Simulation summary

PBEsol ΔSCF on r²SCAN+rVV10 geometries gives a surface Hf atom (bonded to 6 O, and to O of the adsorbate; 1.1 Å below the adsorbate-free surface's top heavy atom) beside intact adsorbed acetylacetone (enol) on bare monoclinic HfO2(001) (coverage 0.95 per nm²) (remark: its lab check passed, but had no case like this; the surface is metastable, as it has a lower form; its calibration, in a metal, may not carry over; at best metastable, as a reacted form is lower; a bond of the surface opens; less sure for a transition metal in a compound) a Hf 4f7/2 core-level binding energy (CLBE, from the surface's pre-adsorption vacuum level, aligned to one measured peak) of 21.90 eV.
r2SCAN meta-GGA gives an O atom (bonded to 1 In and 2 Ga; 3.84 Å from the defect) at interstitial H (charge -1; as a hydroxyl; nearest metals Zn at 2.3 Å, In at 2.6 Å, Zn at 2.9 Å, In at 2.9 Å and Ga at 2.9 Å) in amorphous InGaZnO4 of low density (5.53 g/cm³) (remark: not checked against measurements; a learned potential made the glass; metals trap two of the electrons, and in HSE06 such forms are almost never as stable as charge +1; without the cell's charged background, about 0.2 eV higher per unit of positive charge; with the core hole its sign may differ) an initial-state contribution to the O 1s binding energy shift from the average over O atoms in the defect-free film of 1.03 eV and a ΔEB(O 1s, initial state) with respect to the same site in the defect-free cell of 0.28 eV.
r²SCAN+rVV10 gives the etch step (*O)SiF3 + CHF3(g) → *OCHF2 + SiF4(g) (CHF3 breaking the last Si-O back bond; once the site has reacted with 2 HF) on α-cristobalite SiO2(101) surface with 4.9 single silanols/nm² (1.63 nm² surface cell) a slab HOMO energy vs. vacuum after reaction, with any gas-phase product removed of -8.16 eV, a vacuum-referenced energy of the slab's lowest unoccupied state after reaction and desorption of any volatile product of -1.49 eV and a Δμ⊥ per cell (outward positive, post-step minus pre-step surface, any gas product gone) of 0.07 e Å.
rev-vdW-DF2 predicts that the loss of one Cl atom from adsorbed MoCl2 to the Mo(111) surface, leaving MoCl* and Cl* has a length of the breaking Mo-Cl bond in the transition state of 3.09 Å, a TS imaginary mode frequency with a frozen slab (absolute value) of 61 1/cm, a total net Bader charge of the adsorbed species in the TS geometry of -0.99 e and a zero-point vibrational energy correction to the forward reaction barrier of -0.01 eV.
harmonic transition-state theory on RPBE//rev-vdW-DF2 gives the reaction Ru(CH2CHCHCH2)(PhEt)* + O* → Ru(PhEt)* + CH2CHCHCH2O* on Ru(0001) (PhEt: ethylbenzene) (remark: only an estimate, as no saddle converged) a log10 of the site-normalized forward rate constant in s⁻¹ at unit coverages, 200 °C of -9.1, a log10 of the site-normalized forward rate constant in s⁻¹ at unit coverages, 300 °C of -5.2, a log10 of the site-normalized forward rate constant in s⁻¹ at unit coverages, 400 °C of -2.5 and a log10(k_rev/s⁻¹) at 300 °C, per site at unit coverages of -8.9.
PBEsol ΔSCF on r²SCAN geometries gives the boron-sodium pair (B_Si–Na_i) in silicon-I (charge 0, atom: Si with 1 B at 2.18 Å, 3 Si at 2.36 to 2.49 Å and 1 Na at 2.67 Å, 2.2 Å from the defect) (remark: such values missed their lab check; one k-point can split like atoms by about 0.3 eV; the frozen core may make Si's shifts 10 to 20% too large) a Si 2p binding energy shift with respect to the pristine bulk of 0.08 eV.
ωB97M-V//ωB97X-D3(BJ) gives the gas-phase dissociative ionization e⁻ + AcOtBu → CH3C(O)OC(CH3)2⁺ + CH3 + 2 e⁻ (parent molecule: tert-butyl acetate) a thermodynamic threshold energy at 0 K of 9.94 eV.